PtTe2 (P-3m1) (+1% biaxial strain in the (0001) plane) was studied in HSE12s (remark: doubtful), where its mean Fermi velocity equals 5.290 10⁵ m/s.